Calculated properties

With DFT-PBE, we obtain for B substituting for C (next to 3 Nb and 3 Ti) in TiNb3Al2C2 (P3m1) (1 in 8) a substitution energy E_sub of 0.83 eV.
With DFT-PBE, we obtain for substitutional Au on the Pd site in ZrTi2PdSi4 (Pm) (1 of 4 replaced) a substitution energy E_sub of 1.37 eV.
Calculations on substitutional Sn on the Ge site in Ge3N4 (germanium(IV) nitride) (I-43d) (1 of 12 replaced) with DFT-PBE yield a substitution energy E_sub of 0.88 eV.
Calculations on substitutional Pd on the Ru site in RuGe (Pm-3m) (1 of 16 replaced) with DFT-r2SCAN (remark: doubtful) yield a substitution energy E_sub of 0.44 eV.
With r2SCAN+rVV10, we obtain for substitutional Pd on the Ni site in L10 CuNi (1 of 16 replaced) a substitution energy E_sub of -0.17 eV.
With DFT-r2SCAN, we obtain for substitutional As on the Ge site (site 2 of 5) in SiGe7 (Amm2) (1 of 28 replaced) (remark: doubtful: it includes the strain energy of another functional's geometry) a substitution energy E_sub of 0.56 eV.
Calculations on substitutional Zr on the Nb site in L12 NbCo3 (1 of 8 replaced) with DFT-PBE (remark: doubtful: it includes the strain energy of another functional's geometry) yield a substitution energy E_sub of 0.04 eV.
With DFT-PBEsol, we obtain for substitutional Cl on the C site in Ca2Si3C (R32) (1 of 4 replaced) (remark: doubtful: it includes the strain energy of another functional's geometry) a substitution energy E_sub of -1.64 eV.
With SevenNet-l3i5 (machine-learned potential), we obtain for substitutional Sb on the Cd site in CsNiCl3-type caesium cadmium bromide (1 of 6 replaced) a substitution energy E_sub of 1.04 eV.
Calculations on O substituting for N (next to 3 Nb and 3 Ta) in TaNb3N4 (P-6m2) (1 in 16) with WC (remark: doubtful: it includes the strain energy of another functional's geometry) yield a substitution energy E_sub of -0.27 eV.
With PET-OMAD-S (machine-learned potential), we obtain for substitutional P on the C site in Si5C (P3m1) (1 of 4 replaced) a substitution energy E_sub of -1.66 eV.
With DFT-PBE, we obtain for substitutional Cr on the Mn site (site 1 of 2) in BiMn2SbO6 (R3) (1 of 6 replaced) a substitution energy E_sub of -0.54 eV.
With MACE-MPA-0 (machine-learned potential), we obtain for substitutional Pb on the In site (site 3 of 3) in In3Al3P5As (P3m1) (1 of 12 replaced) a substitution energy E_sub of 1.07 eV.
Calculations on substitutional Sn on the P site in Na3As-type lithium phosphide (+2% (0001) epitaxial strain, dopant fraction 1/18) with DFT (LDA) (remark: doubtful: it includes the strain energy of another functional's geometry) yield a substitution energy E_sub of 2.18 eV.
Calculations on substitutional Zn on the Ga site in CuCd2GaSe4 (I-42m) (1 of 4 replaced) with DFT-PBE yield a substitution energy E_sub of 0.47 eV.
Calculations on substitutional Zn on the Sn site in Mn2HgSn (Pmmm) (1 of 8 replaced) with DFT (LDA) (remark: doubtful: it includes the strain energy of another functional's geometry) yield a substitution energy E_sub of -0.17 eV.